Computed values

When a (110)-oriented LaAuIn surface in Pnma, #62 (thickness t = 8.1 Å) is calculated with HSE06 hybrid DFT, the calculated bandgap energy is 0.00 eV. We ran HSE06 hybrid DFT on a slab cut parallel to the (110) plane of CaLaPdAu (thickness ~10 Å, Ni replacing the outermost Au atoms) and found that its calculated bandgap energy is 0.00 eV. When a (10-10)-oriented Ti2Si surface in P63/mmc, #194 (thickness t = 7.6 Å) is calculated with DFT-LDA, the calculated bandgap energy is 0.00 eV. When a (001)-oriented CrPd4 surface in I4/m, #87 (thickness t = 7.7 Å) is calculated with HSE06 hybrid DFT (remark: not the ground state), the calculated bandgap energy is 0.00 eV. We ran GGA-PBEsol on a slab cut parallel to the (100) plane of TaGeSb (≈7-Å-thick layer, indices in the ordered crystal's lattice basis) and found that its calculated bandgap energy is 0.00 eV. We ran HISS on a (11-20)-oriented BeZn4S5 surface in R3m, #160 (thickness t = 5.6 Å) and found that its calculated bandgap energy is 3.97 eV. We ran HISS+SOC on a (110) film of KNa2Sb (about 8 Å thick, with In for the outermost Na) and found that its calculated bandgap energy is 0.00 eV. When Zr2Te in C2/m is calculated with r2SCAN meta-GGA, the calculated bandgap energy is 0.00 eV. When a (100)-oriented MnAuO3 surface in P21/m, #11 (thickness t = 4.4 Å) is calculated with r2SCAN+rVV10 (remark: not the ground state), the calculated bandgap energy is 1.33 eV. When CdHg2Se3 in Cc is calculated with HSE06 hybrid DFT, the calculated bandgap energy is 0.38 eV. When a (110)-oriented Zr3Ti2N5 surface in I4/mmm, #139 (thickness t = 8.9 Å) is calculated with DFT-LDA, the calculated bandgap energy is 0.00 eV. When a (100)-oriented In2Ga2AlN5 surface in C2, #5 (thickness t = 7.4 Å) is calculated with HSE06 hybrid DFT, the calculated bandgap energy is 1.27 eV.